Calculated properties

## orthorhombic Al<sub>2</sub>Si<sub>2</sub>O<sub>7</sub> (space group Pnma)
r²SCAN results
net moment: 0.0 μB/atom

## orthorhombic Th<sub>2</sub>Ge<sub>3</sub>Te (space group Ama2)
r²SCAN results
net moment: 0.0 μB/atom

## triclinic TlRu<sub>11</sub>O<sub>44</sub>(IO<sub>3</sub>) (space group P1)
optB86b-vdW results
net moment: 0.0 μB/atom

## rhombohedral Rb<sub>2</sub>Na<sub>4</sub>Ba<sub>6</sub>Sr<sub>3</sub>Te<sub>12</sub> (space group R3)
vdW-DF-cx results
net moment: 0.0 μB/atom